Calculated properties

Within DFT-r2SCAN, Ga2Pd(331) (space group No. 225) is found to have a surface energy of 1.0 J/m².